First-principles data

According to PET-OMat-S (machine-learned potential), CdCu2PbS2Se2 (Fmm2) has a formation energy of -0.3 eV per atom. According to mBEEF, strontium zinc aluminum silicide (Sr2Zn3Al4Si) (P-4m2) (remark: doubtful: it includes the strain energy of another functional's geometry) has a formation energy of -0.3 eV per atom. At the DFT-PBEsol level, intermetallic Sc2IrPd (P4/mmm) shows a formation energy of -1.0 eV per atom. At the hybrid DFT (HSE06) level, potassium gold oxide (KAuO2) (Cmcm) shows a formation energy of -0.7 eV per atom. According to DFT-PBEsol, strontium magnesium cobalt oxide (Sr3Mg2CoO6) (C2) has a formation energy of -2.3 eV per atom. At the revTPSS level, ScZrZn2 (Fm-3m) shows a formation energy of -0.3 eV per atom. At the DFT-PBEsol level, Sc3SiTe2 (Immm) shows a formation energy of -1.1 eV per atom. According to SG4, ordered Cs1.5Rb0.5NaP (P3m1) has a formation energy of -0.2 eV per atom.